Computed values

* BaSr3S4 (space group Cmmm), P on the S site (P_{S}) (next to 1 Ba and 5 Sr), substitution level 1/16: PBE0-1/3 computed gap between filled and empty levels 2.630 eV, net spin moment of the cell 1 μB, largest spin moment on one atom 0.682 μB
* Y2CS (space group P6_3/mmc), N on the C site (N_{C}), substitution level 1/8: GAM computed gap between filled and empty levels 0.000 eV
* InGa5S6 (space group P3m1), Sn substituting for In, 1 in 4: DSH computed gap between filled and empty levels 0.000 eV
* Sn3Ge2Si3 (space group Pmm2), neutral Cu interstitial (Cu_{i}), 32-atom supercell: DFT (PBEsol) computed gap between filled and empty levels 0.000 eV
* In4NPAs2 (space group Pmm2): r2SCAN meta-GGA computed gap between filled and empty levels 0.000 eV
* β-NiB4O7: HSE06 hybrid DFT computed gap between filled and empty levels 4.740 eV, largest spin moment on one atom 1.749 μB
* Sb2Se2Te (space group R3m), Si on the Te site (Si_{Te}), doped with 25% silicon: PBE0 (remark: doubtful: the run may have ended in a false, metastable or unconverged electronic or spin state) computed gap between filled and empty levels 0.000 eV
* In3Ga3AlAs7 (space group P1), neutral As-on-Ga antisite (site 2 of 3), 28-atom cell: r2SCAN meta-GGA computed gap between filled and empty levels 0.053 eV
* In6AlP5Sb2 (space group R3m), neutral Sb monovacancy (V_{Sb}) (next to 1 Al and 3 In), 42-atom supercell: DFT-LDA (remark: doubtful: the moment doesn't fit the electron count, so bands are partly filled on this k-mesh) computed gap between filled and empty levels 0.000 eV
* Sc2Ni (space group Fd-3m), Fe on the Ni site (Fe_{Ni}), substitution level 1/8: HSE06 hybrid DFT computed gap between filled and empty levels 0.000 eV
* silicon(IV) oxide (space group P6_322), Br on the O site (Br_{O}) (site 1 of 2), substitution level 1/24: DD-r2SCANH computed gap between filled and empty levels 4.555 eV, net spin moment of the cell 1 μB, largest spin moment on one atom 0.202 μB
* yttrium monoaluminate perovskite, Pd on the Al site (Pd_{Al}), substitution level 1/8: HISS computed gap between filled and empty levels 3.324 eV, net spin moment of the cell 1 μB, largest spin moment on one atom 0.645 μB
* Cd3HgSe4 (space group Pmn2_1), Au on the Hg site (Au_{Hg}), substitution level 1/4: DFT-LDA computed gap between filled and empty levels 0.000 eV
* Cd2HgTe3 (space group P3m1), Zn on the Cd site (Zn_{Cd}) (site 4 of 4), substitution level 1/12: DFT (PBEsol) computed gap between filled and empty levels 0.000 eV
* ZrSn2S5Se (space group Cm), Te substituting for S (site 2 of 5), 1 in 15: rVV10 computed gap between filled and empty levels 0.143 eV
* YScCS (space group R3m), Si on the C site (Si_{C}), substitution level 1/13: DFT-LDA computed gap between filled and empty levels 0.000 eV
* manganese(II) pyrovanadate (space group P-1), neutral O monovacancy (v_{O}) (4-fold site), 66-atom supercell: HSE06 hybrid DFT computed gap between filled and empty levels 0.724 eV, net spin moment of the cell 62 μB, largest spin moment on one atom 4.300 μB
* In7P2As2Sb3 (space group I-4m2), neutral As monovacancy (V_{As}), 28-atom supercell: r2SCAN+SOC computed gap between filled and empty levels 0.000 eV
* Ag2SnTe3 (space group Cc), Sb on the Te site (Sb_{Te}) (site 3 of 3), doped with 5.56% antimony: TASK computed gap between filled and empty levels 0.000 eV
* Cs2TeI4 (space group I4/mmm), Bi on the Te site (Bi_{Te}), substitution level 1/4: DFT-LDA computed gap between filled and empty levels 0.498 eV
* In4Ga11GeP4As12 (space group Imm2): r2SCAN+D3(BJ)-ATM computed gap between filled and empty levels 0.000 eV
* HgSnS (space group P-1), neutral S self-interstitial (S_{i}), 36-atom supercell: HSE06 hybrid DFT computed gap between filled and empty levels 0.000 eV
* IrAl3 (space group P4_2/mnm), Pt on the Ir site (Pt_{Ir}), substitution level 1/8: r2SCAN meta-GGA computed gap between filled and empty levels 0.000 eV
* Ba2ZnBi2 (space group C2/c), Sb on the Zn site (Sb_{Zn}), substitution level 1/6: r2SCAN meta-GGA computed gap between filled and empty levels 0.098 eV
* Cu2MnGeS4 (space group I-42m), Hg on the Cu site (Hg_{Cu}), substitution level 1/8: AM05 computed gap between filled and empty levels 0.000 eV
* SnSi4 (space group Imm2), Pb on the Sn site (Pb_{Sn}), substitution level 1/10: DFT (PBEsol) (remark: doubtful: it relaxed to a cell whose proportions differ from the given one's by over 8%) computed gap between filled and empty levels 0.000 eV
* Hg7SeTe6 (space group Cm): rev-vdW-DF2 computed gap between filled and empty levels 0.000 eV
* Ba2CoReO6 (space group Fm-3m), neutral antisite Co on the Re sublattice (Co_{Re}), 40-atom supercell: vdW-DF2 (remark: not the ground state) computed gap between filled and empty levels 0.000 eV
* Sc2In2GaN5 (space group Immm), Ti on the Sc site (Ti_{Sc}), substitution level 1/6: SCAN0 computed gap between filled and empty levels 1.667 eV, net spin moment of the cell 1 μB, largest spin moment on one atom 0.756 μB
* In3Ga2P2Sb3 (space group Cm): HSE06 hybrid DFT computed gap between filled and empty levels 0.029 eV
* ZnSnPSb (space group Cc), Si on the P site (Si_{P}), doped with 25% silicon: AM05 computed gap between filled and empty levels 0.000 eV
* WMo3S4Se4 (space group Imm2), Fe on the Mo site (Fe_{Mo}) (next to 3 S and 3 Se), substitution level 1/6: HSE06 hybrid DFT computed gap between filled and empty levels 0.080 eV, net spin moment of the cell 2 μB, largest spin moment on one atom 3.103 μB